DFT results

With DFT (r2SCAN), we obtain for Ta4GaSi in I422 a shear modulus of 132 GPa and a Young's modulus of 329 GPa. Calculations on TaNbW in Fmm2 with DFT (r2SCAN) yield a ratio of the second-greatest to the greatest of the three principal plasma energies of 0.89, a share of sunlight that a flat surface absorbs of 34 %, a transmittance of daylight through a film 200 nm thick of 0.00 %, a plasmonic quality −ε1/ε2 at 555 nm of 0.03, a reflectance at 555 nm of 54 % and a contrast of the reflectance between polarisations at 555 nm of 2 points. With r²SCAN+rVV10, we obtain for Ra5MoN5 in C2/m a volume of 28 Å³/atom. With r²SCANh, of the electrons alone, at long wavelengths, we obtain for Sr2Ti3O8 in Cmmm a birefringence of 0.189 and a refractive index of 2.339. Calculations on olivine-type Mg2SiS4 in Pnma (temperature: 300, mass of: Si, mass: 72.6) with Boltzmann equation in r²SCAN+rVV10, with Si's mass set to 72.6 yield a mean lattice thermal conductivity at 300 K by the Boltzmann equation in r2SCAN, with one element's mass changed of 4.98 W/(m K), a lattice thermal conductivity in its best direction at 300 K by the Boltzmann equation in r2SCAN, with one element's mass changed of 6.62 W/(m K), a lattice thermal conductivity in its worst direction at 300 K by the Boltzmann equation in r2SCAN, with one element's mass changed of 3.50 W/(m K), a ratio of the best direction's lattice thermal conductivity to the worst's at 300 K by the Boltzmann equation in r2SCAN, with one element's mass changed of 1.89, a mean lattice thermal conductivity with one isotope of each element at 300 K by the Boltzmann equation in r2SCAN, with one element's mass changed of 5.04 W/(m K) and a mean width of the phonons, as a share of their frequency, at 300 K by the Boltzmann equation in r2SCAN, with one element's mass changed of 1.59 %. With DFT (r2SCAN), we obtain for Sc2PtGe in Amm2 a shear modulus of 54 GPa and a Young's modulus of 141 GPa. With r²SCAN+rVV10, we obtain for Sc2RhIn in P4/mmm a width of the hyperbolic range of photon energy of 0.00 eV, a chroma C* of 4, a lightness L* of 74, a redness a* of -1, a yellowness b* of 4 and a least plasma energy over polarisations of 4.04 eV. Calculations on CoOs in Pmma with DFT (r2SCAN) yield a calculated band gap of 0.0 eV. Calculations on SrY2S4 in Pnma with DFT (r2SCAN) yield a bulk modulus of 63 GPa. With r²SCAN, for the best-conducting or the mean polarisation, we obtain for AgSbTe2 in R-3m a photon energy at which transitions between bands give an ε2 of 1 for the best-conducting or the mean polarisation of 0.70 eV. With PBEsol, with independent particles, we obtain for ullmannite-type PdSbS (gap: HSE06, wavelength: 193, period: 100, width: 30, height: 150) a film's refractive index n at 193 nm of 1.75 and a film's extinction coefficient k at 193 nm of 1.70. Calculations on the (010) surface of Sc3Se4 in Cmmm with DFT (r2SCAN) yield a work function of 4.2 eV. Calculations on A-type La2O3 with DFT (r2SCAN) yield a lattice thermal conductivity in its best direction at 300 K by the Boltzmann equation in r2SCAN of 4.07 W/(m K). With DD-RSH-CAM with spin-orbit coupling, we obtain for Hg2SiTe4 in I-4 a calculated band gap of 1.1 eV. Calculations on the (001) surface of MgHg2CdTe4 in I-42m with r²SCAN+rVV10 yield a surface energy of 0.2 J/m2. With r²SCAN+rVV10, we obtain for CsNa2P in Pmmn a density of 2.80 g/cm³, an energy above competing phases of 4 meV/atom and a cohesive energy of 2.08 eV/atom.